Simulation summary

PBEsol run on Nb₂InO₆ in C2/m, at 4 GPa finished: N(E) within ~0.2 eV of EF = 0.399 states/eV per atom